Computed values

Q: What does RPBE ΔSCF on r2SCAN+rVV10 geometries give for a Mg atom (in C10H8Mg; bonded to 7 C, and to 3 Ta of the surface) of reacted MgCp2 (split into C10H8Mg (on Ta) and 2 × H (on Ta)) on clean Ta(110) surface (coverage 0.81 × 10¹⁴ cm⁻²) (remark: not checked against measurements; other products may be lower)?
A: The core-level Mg 2p3/2 binding-energy shift (relative to Mg bonded to 10 C in gaseous MgCp2, after adding the adsorbate-free surface's work function) is -1.50 eV.

Task: estimate the r2SCAN molecular dynamics result for one impact of a neutral 50 eV Ar atom on α-quartz SiO2(0001) (9.7 geminal silanols per nm²) with 9.7 OH per nm² replaced by Cl (normal incidence, aimed 0.1 Å from the highest Si atom, on a line passing 1.31 Å from an Cl 1.5 Å above the top and 0.10 Å from an Si at the top, slab at 0 K) (remark: not checked against measurements; one trajectory, not a mean).
Answer: exit energy of the reflected Ar 1.45 eV, ratio of outgoing to incoming kinetic energy for scattered argon 2.9 %, Ar reflection angle (from the surface normal) 18 °, Ar scattering angle on reflection (0 = undeflected) 162 °, kinetic energy of the Cl2 ejected from the front 3.40 eV and exit angle of the Cl2 ejected from the front (from the normal) 12 degrees

Q: What does HSE06 on r2SCAN geometries give for an O atom (bonded to 1 In and 2 Ga; 2.63 Å from the defect) at interstitial H (charge +1; as a hydroxyl; nearest metals Ga at 2.3 Å, Ga at 2.5 Å, Ga at 2.7 Å, In at 2.9 Å and In at 3.1 Å) in amorphous oxide of In and Ga in the atomic ratio 1:5 (remark: such values missed their lab check; a learned potential made the glass; the sign means little, as η is near 1)?
A: The ¹⁷O QCC (C_Q) is -4.19 MHz.

Task: estimate the r2SCAN result for W_Sc at the Al3Sc(111)//Ti(0001) CSL interface (in place of scandium at 3.6 Å from the interface, solute coverage of one atom per 0.87 nm², 1 surface cells matched to 4, twisted by 0°, titanium under -1.6% and -1.6% strain) (remark: not checked against measurements; an idealized interface, with no sites tried inside the Ti).
Answer: segregation energy E_seg (zero: solute substituting in bulk Al3Sc, negative: bound) -0.32 eV

Q: What does r2SCAN give for a Zn atom (with a share of the trapped electrons; neighbours O at 1.94, 2.01 and 2.20 Å; nearest metal In at 2.65 Å; 1.89 Å from the defect) at an O vacancy holding one H (charge -1; as H on metal; the missing O was bonded to 2 In, 1 Ga and 1 Zn; nearest metals In at 1.8 Å, Zn at 1.9 Å, Ga at 2.3 Å, In at 2.6 Å and Zn at 3.0 Å) in non-crystalline InGaZnO4 (remark: such values missed their lab check; a learned potential made the glass; it may ionize in a larger cell; metals trap two of the electrons, and in HSE06 such forms are almost never as stable as charge +1)?
A: The nuclear quadrupole coupling constant C_Q of ⁶⁷Zn is 20.6 MHz and the η (EFG) is 0.82.

Q: What does PBEsol on HSE06 geometries give for a silicon atom occupying a boron lattice site (Si(B)) in cubic BN (defect charge 0, electron spin 1/2, point symmetry close to C_3v) (remark: this charge is never the stable one; the cell is far too small for this state)?
A: The integrated spin density summed over all B sites is 0.67 electrons, the integrated spin density summed over all N sites is 0.29 electrons and the integrated spin density summed over all Si sites is 0.04 electrons.

Q: What does r2SCAN+rVV10 give for non-polar orthorhombic (Pbcn) Hf0.75Zr0.25O2 with Sc on 6.25% of the cation sites and compensating vacancies on 1.56% of the O sites (stress-free, one quasi-random Hf23Zr7Sc2O63 cell) (remark: not checked against measurements)?
A: The computed bandgap energy (counting any defect levels) is 4.15 eV.

Task: estimate the ωB97M-V/C-PCM//B3LYP-D4 result for the wet-etch step in which aqueous OH⁻ breaks the W-O bond of the WO3 cluster model WO2(OH)-OWO2OH (with 6 extra water molecules treated explicitly, 1 mol L⁻¹ etchant, via hydrolysis) (remark: this method missed its lab check; the change with temperature is unreliable; the metal has fewer neighbors than in many solids, so may react far more easily than its film; the metal may hold too few waters; ωB97M-V's barriers on metals are below measured ones; forms with a further bridge, which can be much lower, were left out).
Answer: common logarithm of the transition-state theory (TST) rate per bond per second in 1 molar etchant at 80 °C 7.5

Q: What does r2SCAN+rVV10 give for the band of the Hf-O stretch of O bonded to Hf and three In (mixed with the symmetric In-O stretch of O bonded to Hf and three In; one mode per cell) at the reacting site after the step O-H* + HfCl4 → O-HfCl3* + HCl on (111)-oriented bixbyite In2O3 with a hydroxylated surface (bridging OH: 3.4 nm⁻²) (lateral cell size 1.8 nm²) (remark: the product may have lower forms)?
A: The average interatomic distance in the bonds that stretch is 1.939 Å, the Cartesian interatomic force constant along the bond is 19.2 eV/Å² and the fraction of the band's vibrational character from the assigned motion is 49 %.

Task: estimate the LAK on r2SCAN geometries result for an O atom (bonded to 4 Zn; 2.90 Å from the defect) at an O vacancy holding one H (charge +1; as H on metal; the missing O was bonded to 1 Ga and 2 Zn; nearest metals Zn at 1.8 Å, Ga at 1.8 Å, Ga at 2.8 Å, Zn at 2.9 Å and Zn at 3.4 Å) in In-Ga-Zn oxide (amorphous, 1:3:6 metal atomic ratio) (remark: such values missed their lab check; a learned potential made the glass; the sign means little, as η is near 1).
Answer: ¹⁷O QCC (C_Q) -2.72 MHz

Task: estimate the r2SCAN+rVV10 result for an isolated Fe adatom at a close-packed step edge of Nb(110) (remark: this method missed its lab check on barriers; the adatom is metastable, as it's lower once it enters or rearranges the surface; the program warned about an electronic state; the slab's magnetism may be an artefact).
Answer: hopping barrier for interlayer transport down the step, measured from the upper-edge site 1.090 eV and Ehrlich–Schwoebel barrier for hopping (step-descent saddle energy minus terrace saddle energy) 0.832 eV

Task: estimate the HSE06 on r2SCAN geometries result for an O atom (bonded to 2 In and 2 Ga; 2.76 Å from the defect) at an O vacancy (charge 0; the missing O was bonded to 3 Ga; nearest metals Ga at 1.6 Å, Ga at 2.0 Å, Ga at 2.1 Å, In at 3.3 Å and Ga at 3.4 Å) in amorphous oxide of In and Ga in the atomic ratio 1:2 (remark: such values missed their lab check; a learned potential made the glass; includes a lasting rearrangement of the glass).
Answer: ¹⁷O QCC (C_Q) 2.05 MHz